Computed values

| Compound | Space group | System | Method | Remark | Hole effective mass m<sub>h</sub>* harmonically averaged over directions [m_0] |
|---|---|---|---|---|---|
| La1 O4 Ta1 | P2/c, #13 | same cell size and shape as YTaO<sub>4</sub> | DFT-PBE | doubtful | 2.148 |